Compound, Symmetry, System, Theory, Remark, Result
alpha-tantalum hemicarbide, -, sheared by +2.4% between the [112̄0] and [11̄00] axes, OFR2, -, electronic density of states near the Fermi level (within about 0.2 eV) 0.243 states/eV per atom; strain energy per atom 4.014 meV atom⁻¹; shear stress σs 3.797 GPa
LaPdPt4, Cmmm, on the lattice of LaPdNi4, DFT (PBEsol), -, electronic density of states near the Fermi level (within about 0.2 eV) 0.605 states/eV per atom
W2CoIr3, R-3m, on the lattice of Nb2CoIr3, PBEsol+SOC, -, electronic density of states near the Fermi level (within about 0.2 eV) 1.314 states/eV per atom; largest local magnetic moment (spin contribution) 0.870 Bohr magnetons; largest magnitude of the atomic orbital moment μL 0.147 Bohr magnetons
TiRu2RhAl2, Cmmm, -, DFT (r2SCAN), -, "electronic density of states near the Fermi level (within about 0.2 eV) 0.339 states/eV per atom; Drude ħω_p (rms average over x, y and z) 4.682 eV; direction-averaged ρλ 14.51 10⁻¹⁶ Ω m²"
AgIrPtSc, F4̄3m, -, r2SCAN+rVV10, -, "electronic density of states near the Fermi level (within about 0.2 eV) 0.520 states/eV per atom; ⟨vF⟩ 5.677 10⁵ m/s; Drude ħω_p (rms average over x, y and z) 5.672 eV; direction-averaged ρλ 9.977 10⁻¹⁶ Ω m²"
Fe₂RuZn₃, P4/mmm, in the Fe₂RuAl₃ lattice, HSEsol, doubtful: it relaxed to a cell whose proportions differ from the given one's by over 8%, electronic density of states near the Fermi level (within about 0.2 eV) 0.316 states/eV per atom; spin polarisation near the Fermi level -34.33 %; largest local magnetic moment (spin contribution) 3.167 Bohr magnetons
eta-AuSn₄, Ccce, [001] axis strained uniaxially by -0.8%, hybrid DFT (HSE06), -, electronic density of states near the Fermi level (within about 0.2 eV) 0.380 states/eV per atom; strain energy per atom 0.485 meV atom⁻¹; uniaxial normal stress (compression negative) -0.588 GPa
L12 Pt₃Sn, Pm3̄m, -, HISS, -, electronic density of states near the Fermi level (within about 0.2 eV) 0.228 states/eV per atom; ⟨vF⟩ 3.982 10⁵ m/s
LiSe₂Zr, P3̄m1, -, DFT (PBEsol), -, electronic density of states near the Fermi level (within about 0.2 eV) 0.390 states/eV per atom; ⟨vF⟩ 5.372 10⁵ m/s
AuCuGe₂Sc₂, P3m1, -, DFT (r2SCAN), -, electronic density of states near the Fermi level (within about 0.2 eV) 0.219 states/eV per atom
N₄NbTaTi₂, P3m1, -, v2-sregTM, -, electronic density of states near the Fermi level (within about 0.2 eV) 0.403 states/eV per atom
AgCdTa, P4/nmm, -, DFT (LDA), -, electronic density of states near the Fermi level (within about 0.2 eV) 0.624 states/eV per atom